Computed values

Task: estimate the LDA result for a freestanding sheet of TiZrAs2Br2 (P2/m) (thickness 1 layer) (remark: doubtful: the k-mesh, or the interpolation on it, may be too coarse).
Answer: density of states within about 0.2 eV of the Fermi energy 0.323 states/eV per atom

Task: estimate the PBE result for a (10-10)-oriented surface of wurtzite InP (P63mc) (3.6 Å slab).
Answer: ionization potential 5.3 eV
In the lab, InP (phase not stated) shows an ionisation energy of 5.69 eV (photothreshold).

Q: What does LDA give for a sheet of ZnSiCS (R3m) (2 layers) (remark: doubtful)?
A: The work function Φ is 4.4 eV.

Task: estimate the r²SCAN+rVV10 result for Re_W in WNbS2Te2 (P-6m2) (substitution level 1/4) (remark: doubtful: the cells may differ in a second way, such as a distortion that only some of them made, so their differences needn't come from the stated change).
Answer: substitutional energy 1.5 eV